## bare RuO2(110) surface, surface Ru atom (bonded to 6 O; 1.1 Å below the surface's top heavy atom; one of 6 alike)
r²SCAN+rVV10 results
shortest Ru–O bond: 1.91 Å
length of the longest ruthenium–oxygen bond: 2.04 Å

## Si(100)-(2×1) slab with one OH at the same end of every dimer in a row and one H at the opposite end, Ru atom (in O3Ru; bonded to 3 O, and to Si of the surface) of reacted RuO4 (split into O2Ru (on Si) and 2 × O (on Si)), coverage 0.85 per nm²
r²SCAN+rVV10 results
remark: other products may be lower
shortest Ru–O bond: 2.06 Å
length of the longest ruthenium–oxygen bond: 2.20 Å
Ru–Si(surf) bond length: 2.27 Å
vertical distance above the highest heavy atom of the adsorbate-free surface: -2.0 Å